| formula | symmetry | system | theory | calculated VBM–CBM gap [eV] |
|---|---|---|---|---|
| La₉Ga₄ | #87 | (001) surface plane, 7.6 Å thick layer | HSE12s | 0.00 |